DFT results

rev-vdW-DF2 gives Mo2STe3 in P3m1 (-1% biaxial strain in the (0001) plane) a calculated VBM–CBM gap of 0.39 eV. DFT (PBEsol) predicts that Ag3 Li1 S2 in No. 72 (-1.5% uniaxial deformation along [100]) has a calculated VBM–CBM gap of 1.35 eV. HSE06@PBE predicts that SnS2 in Fd-3m (-0.5% biaxial strain in the (001) plane) has a calculated VBM–CBM gap of 1.99 eV. Measurements on unstrained SnS2 (hexagonal, P-3m1) find a band gap of 2.3 eV. DFT (PBE) predicts that MgCdZn2O4 in P3m1 (remark: doubtful: the gap is so narrow that the bands may be crossed or inverted) has a calculated VBM–CBM gap of 0.14 eV.